Computed values

Pt$_{4}$V [I4/m] / HSEsol / theoretical band gap 0.00 eV
Ga$_{3}$AgSc$_{2}$ [P3m1], lattice fixed to that of Sc$_{2}$CuGa$_{3}$ / GGA-PBEsol / theoretical band gap 0.00 eV
SnCdK$_{2}$S$_{4}$ [C2] / r²SCAN / theoretical band gap 2.41 eV [observed: SnCdK2S4 (monoclinic): band gap 2.2 eV]
ZnS (zinc monosulfide) [P6$_{3}$mc] / HISS / theoretical band gap 3.94 eV [observed: ZnS (β, zincblende, F-43m): band gap 3.84 eV]
Fe$_{5}$Ni [P2/m] / HSE06 / theoretical band gap 0.00 eV
Ti2Rh [I4/mmm], -1% uniaxial strain along [001] / mBEEF / theoretical band gap 0.00 eV [observed: unstrained Ti2Rh (phase not stated): band gap 0 eV (a metal, no gap)]
VNb$_{2}$Hf$_{2}$N$_{5}$ [P3m1] / r²SCAN / theoretical band gap 0.00 eV
NaS [R3m] / HSEsol / theoretical band gap 2.15 eV